Computed values

With LAK ΔSCF on r²SCAN geometries, we obtain for an O atom (neighbours Ga at 1.90 Å (which has 5 O), In at 2.17 Å (6 O), In at 2.23 Å (4 O), In at 2.41 Å (5 O); 2.73 Å from the defect) at interstitial H (charge -1; as H on metal; nearest metals Zn at 1.7 Å, In at 1.8 Å, Zn at 2.8 Å, Ga at 3.1 Å and In at 3.2 Å) in amorphous In-Ga-Zn oxide (In:Ga:Zn = 3:1:1) (remark: not checked against measurements; a learned potential made the glass; usually not the lowest form at this charge; without the cell's charged background, about 0.2 eV higher per unit of positive charge) a ΔE_B(O 1s) with respect to the pristine-film O average of -0.03 eV.
Calculations on an O atom (neighbours Ga at 1.85 Å (which has 4 O), Ga at 1.85 Å (4 O), In at 2.31 Å (5 O); 2.44 Å from the defect) at an O vacancy (charge 0; the missing O was bonded to 2 In and 2 Ga; nearest metals In at 1.9 Å, Ga at 2.1 Å, Ga at 2.2 Å, In at 2.4 Å and Zn at 2.9 Å) in a-InGaZnO (In:Ga:Zn = 2:1:2) with LAK ΔSCF on r²SCAN geometries (remark: not checked against measurements; a learned potential made the glass; it may ionize in a larger cell) yield a ΔE_B(O 1s) with respect to the pristine-film O average of 0.21 eV.
Calculations on an O atom (neighbours Ga at 1.80 Å (which has 4 O), Zn at 1.94 Å (4 O), Zn at 1.99 Å (4 O)) in a-InGaZnO (In:Ga:Zn = 1:3:6) (non-defective cell, melt-quench realization 7) with HSE06 ΔSCF on r²SCAN geometries (remark: not checked against measurements; a learned potential made the glass) yield a ΔE_B(O 1s) with respect to the pristine-film O average of -0.40 eV.
With HSE06 ΔSCF on r²SCAN geometries, we obtain for a hydroxyl's O at interstitial H (charge +1) in InGaZnO4 in a low-density amorphous state at 5.24 g/cm³ (remark: a learned potential made the glass; without the cell's charged background, about 0.2 eV higher per unit of positive charge; some sites aren't minima in HSE06; some sites include a lasting rearrangement of the glass) a ΔE_B(O 1s) averaged over the 5 sites with a first coordination shell of 1 In and 1 Ga, measured from the mean O value in the film without defects of 1.73 eV and an O 1s ⟨ΔE_b⟩ over the 3 sites with bonds to 3 Zn (zero at the mean O binding energy of the film without defects) of 1.39 eV.